DFT results

Calculations on Ta at the (20-21)[1-210] symmetric tilt grain boundary in hcp Ru (1.39 solute atoms per nm²) with DFT-PBEsol (remark: the same calculation in r2SCAN missed its lab check) yield a segregation energy at the most stable site, relative to the most stable site in bulk Ru (negative = bound) of -0.57 eV.